First-principles data

Compound  Case  Method  Remark  E_vac − E_VBM [eV]
platinum diselenide (PtSe2)  2D sheet, 2L, parallel, top-layer Se over bottom-layer Pt  LDA  -  5.34
lead selenide (PbSe)  2D sheet, two monolayers stacked with a 180° twist, lead over hollow sites  rVV10  doubtful  6.11
GaSe  sheet, two layers, turned 180°, Se over Se  r²SCAN+D4  -  5.87
tungsten disulfide (WS2)  2D sheet  optB88-vdW  -  5.97
molybdenum ditelluride (MoTe2)  2D sheet  LDA  -  5.15
cadmium chloride (CdCl2)  2D sheet, two monolayers stacked with a 180° twist, chlorine above cadmium  r²SCAN  -  8.33
Y2Te2Se  sheet, two layers, turned 180°, Te over Te  PBE+D3(BJ)  -  5.67
PtSSe  2D sheet  LDA  doubtful  6.54
zirconium disulfide (ZrS2)  2D sheet, two stacked monolayers, same orientation, sulfur above deeper-lying sulfur  rSCAN  -  6.74
gallium(II) sulfide (GaS)  2D sheet, two monolayers stacked with a 180° twist, sulfur over hollow sites  PBE+D4  -  5.95
Sc2SeTe2  2D sheet, two monolayers in the same orientation, tellurium above tellurium  HSE03  doubtful  5.62
WSeTe  2D sheet, two monolayers stacked with a 180° twist, selenium above tellurium  LDA  doubtful  4.32
platinum dioxide (PtO2)  2D sheet, bilayer, 180° twist, O above subsurface O  GGA-PBE  -  6.95
ScSbSe2Te  sheet  PBE+D3(BJ)  doubtful  4.61
MoSeTe  sheet  vdW-DF  doubtful  5.75
SbBiSeTe2  2D sheet  PBE+D3(BJ)  doubtful  5.09
ordered GaSe0.5S0.5  2D sheet, 2L, parallel, top-layer S over bottom-layer Se  PBE+D3(BJ)  doubtful  5.53
SnS2  sheet, two layers, parallel, S over Sn  PBEsol+D3(BJ)  -  7.04
InGaTe2  sheet, two layers, turned 180°, Te over a hollow  HSE06@PBE  doubtful  5.03
Bi2Se2Te  2D sheet, two monolayers stacked with a 180° twist, selenium above bismuth  PBE+D3(BJ)  -  5.50
ordered In0.5Ga0.5S  2D sheet, two monolayers stacked with a 180° twist, sulfur over hollow sites  BLYP+D3  doubtful  5.95
InS  sheet  revPBE  -  6.34
tungsten ditelluride (WTe2)  2D sheet, 2L, parallel, top-layer Te over bottom-layer W  GGA-PBEsol  doubtful  4.70
HgGeSe2  2D sheet, 2L, θ = 180°, Se atop Se  HSE06  doubtful  5.89